Simulation summary

According to HSE, tetrataenite (NiFe) (biaxial ε_∥ = +1.5%, (110) plane) (remark: doubtful: it relaxed to a cell whose proportions differ from the given one's by over 8%) has a lowest zone-center optical phonon frequency (negative if imaginary) of 202.0 1/cm.
At the EAM (force field) level, MoWAu8 in Cmmm shows a lowest zone-center optical phonon frequency (negative if imaginary) of 44.20 1/cm.
According to r²SCAN+D4, Fr2KSbH2F4 in I4/mmm has a lowest zone-center optical phonon frequency (negative if imaginary) of -144.2 1/cm, an orientationally averaged electronic relative permittivity ε_r,∞ of 3.085, a long-wavelength refractive index n_∞ averaged over polarisation directions of 1.756 and a birefringence (n_e − n_o) of 0.254.
At the GGA-PBEsol level, TiVGaAl in Pmmm shows a lowest zone-center optical phonon frequency (negative if imaginary) of 185.4 1/cm.
According to GGA-PBEsol, Be2Cd2STe3 in Pmm2 (on the lattice of Be2Hg2STe3) has a lowest zone-center optical phonon frequency (negative if imaginary) of 28.48 1/cm.
At the r²SCAN level, InGaN2 in P3m1 shows a lowest zone-center optical phonon frequency (negative if imaginary) of 107.8 1/cm, a κ_l,avg (300 K) of 82.45 W/(m·K), a phonon thermal conductivity perpendicular to the c-axis at 300 K of 89.61 W/(m·K), a lattice thermal conductivity κ_L along c at 300 K of 68.14 W/(m·K) and a directionally averaged lattice thermal conductivity at 300 K without isotope scattering of 86.31 W/(m·K).
At the r²SCAN level, AlGa3TiO8 in Cm (at 5 GPa) shows a lowest zone-center optical phonon frequency (negative if imaginary) of 83.36 1/cm, an orientationally averaged electronic relative permittivity ε_r,∞ of 3.917 and a long-wavelength refractive index n_∞ averaged over polarisation directions of 1.979.
At the SevenNet-0 (machine-learned potential) level, CdMg4S4Se in I-4m2 shows a lowest zone-center optical phonon frequency (negative if imaginary) of 54.17 1/cm.